First-principles data

When Fm-3m Pd(111) grown on Cc Cu2SiS3(010) is calculated with r²SCAN+rVV10 (remark: this method failed a lab check: work of separation), the ideal work of separation is 2.16 J/m². When Pm-3m LiTl(110) grown on P-6m2 WC(10-10) is calculated with r²SCAN+rVV10, the ideal work of separation is 2.04 J/m², the minimum interfacial distance is 2.24 angstrom and the Φ(film) − Φ(substrate) is -1.81 eV. We ran r²SCAN+rVV10 on Fm-3m Ir(110) grown on P4/mmm TiAl(110) and found that its ideal work of separation is 5.74 J/m², its minimum interfacial distance is 2.36 angstrom and its Φ(film) − Φ(substrate) is 0.843 eV. When Cmce Ba2PdF6(100) grown on Pm-3m RbCaF3(100) is calculated with r²SCAN+rVV10, the ideal work of separation is 0.911 J/m², the minimum interfacial distance is 2.19 angstrom and the dipole-induced potential shift at the interface is 1.21 eV. When Fm-3m Rh(100) grown on P-6m2 NbN(10-10), fit 3 is calculated with r²SCAN+rVV10, the ideal work of separation is 3.32 J/m², the minimum interfacial distance is 2.05 angstrom and the Φ(film) − Φ(substrate) is -0.406 eV. We ran r²SCAN+rVV10 on Fm-3m NdSe(100) grown on R-3m HgIn(11-20) and found that its ideal work of separation is 1.33 J/m², its minimum interfacial distance is 3.24 angstrom and its Φ(film) − Φ(substrate) is -1.66 eV. When P63mc InN(11-20) grown on R3m MoS2(0001) is calculated with r²SCAN+rVV10, the ideal work of separation is 0.473 J/m², the minimum interfacial distance is 2.87 angstrom and the dipole-induced potential shift at the interface is 0.278 eV. When Cmcm BaPdS2(110) grown on P63/mmc WS2(0001) is calculated with r²SCAN+rVV10, the ideal work of separation is 0.378 J/m², the minimum interfacial distance is 3.32 angstrom and the dipole-induced potential shift at the interface is -0.824 eV. When Fm-3m TaN(100) grown on I4/mcm Zr2Si(001) is calculated with r²SCAN+rVV10, the ideal work of separation is 3.12 J/m², the minimum interfacial distance is 2.26 angstrom and the Φ(film) − Φ(substrate) is -0.963 eV. When R-3m NaYS2(0001) grown on I-42d CuGaSe2(101) is calculated with r²SCAN+rVV10, the ideal work of separation is 0.505 J/m², the minimum interfacial distance is 2.27 angstrom and the dipole-induced potential shift at the interface is -2.11 eV. We ran r²SCAN+rVV10 on P42/mnm TaO2(100) grown on C2/c Nb2O5(100) (remark: this method failed a lab check: work of separation) and found that its ideal work of separation is 2.38 J/m². When Fm-3m ZrN(100) grown on Pmn21 Cu3PSe4(110) is calculated with r²SCAN+rVV10 (remark: this method failed a lab check: work of separation), the ideal work of separation is 1.09 J/m². When Pnma Co2Si(001) grown on Fm-3m ZrO2(111) is calculated with r²SCAN+rVV10 (remark: this method failed a lab check: work of separation), the ideal work of separation is 1.04 J/m². When Fm-3m NbN(100) grown on R-3m RbLaO2(0001) is calculated with r²SCAN+rVV10 (remark: this method failed a lab check: work of separation), the ideal work of separation is 0.268 J/m². When Fd-3m C(100) grown on P4/nmm LaCuOS(001) is calculated with r²SCAN+rVV10, the ideal work of separation is 2.77 J/m² and the minimum interfacial distance is 1.89 angstrom. We ran r²SCAN+rVV10 on P212121 Rb2S5(001) on P63mc CdS(10-10) and found that its ideal work of separation is 0.354 J/m², its minimum interfacial distance is 2.63 angstrom and its dipole-induced potential shift at the interface is -1.25 eV. When P21/c La2SiO5(10-1) on Fm-3m CaO(100), fit 2 is calculated with r²SCAN+rVV10, the ideal work of separation is 0.658 J/m², the minimum interfacial distance is 2.33 angstrom and the dipole-induced potential shift at the interface is 0.986 eV. We ran r²SCAN+rVV10 on F-43m GaAs(110) grown on Fm-3m Mg2Si(111) and found that its ideal work of separation is 0.662 J/m², its minimum interfacial distance is 2.53 angstrom and its dipole-induced potential shift at the interface is 1.31 eV. When P6/mmm La10Si8O3(10-10) on P63/mmc Cr2AlC(0001) is calculated with r²SCAN+rVV10, the ideal work of separation is 3.23 J/m², the minimum interfacial distance is 2.27 angstrom and the Φ(film) − Φ(substrate) is -1.77 eV. When I4/mmm TiAl3(112) grown on C2/m Al2O3(100) is calculated with r²SCAN+rVV10 (remark: this method failed a lab check: work of separation), the ideal work of separation is 0.545 J/m². We ran r²SCAN+rVV10 on Fm-3m CdO(100) grown on P42/mnm TiO2(100), fit 2 and found that its ideal work of separation is 0.411 J/m², its minimum interfacial distance is 2.62 angstrom and its dipole-induced potential shift at the interface is -0.593 eV. When P42/ncm AuBr(001) on Fm-3m NaF(100), fit 2 is calculated with r²SCAN+rVV10, the ideal work of separation is 0.171 J/m², the minimum interfacial distance is 3.11 angstrom and the dipole-induced potential shift at the interface is 0.268 eV. We ran r²SCAN+rVV10 on Fm-3m Cu(110) grown on Pmc21 AlGaN2(100) [wurtzite (11-20)], fit 3 (remark: this method failed a lab check: work of separation) and found that its ideal work of separation is 1.90 J/m². When F-43m CdTe(110) grown on P63mc BeO(11-20) is calculated with r²SCAN+rVV10, the ideal work of separation is 0.232 J/m², the minimum interfacial distance is 3.27 angstrom and the dipole-induced potential shift at the interface is -0.0594 eV.